At the r2SCAN level, TiNiAs (space group Pnma) shows a C44 of 91.1 GPa, a C55 of 56.6 GPa and a C66 of 73.6 GPa.
At the r2SCAN level, MnPt2Zn (space group I4/mmm) shows a C11 of 258 GPa, a C12 of 149 GPa, a C13 of 157 GPa, a C33 of 238 GPa, a C44 of 94.0 GPa and a C66 of 106 GPa.